First-principles data

Ga₁₁Ca₃ (Immm) was studied in r²SCAN, where its states at the Fermi level equals 0.33 per eV per atom.

Within r²SCAN, Ti2Pd2Cu2InGa (P-4m2) is found to have a states at the Fermi level of 0.47 per eV per atom.

Within r²SCAN, Sc5GeS5 (C2/m) is found to have a states at the Fermi level of 0.21 per eV per atom.

Within r²SCAN, GaRhTa (P-62m) is found to have a states at the Fermi level of 0.49 per eV per atom.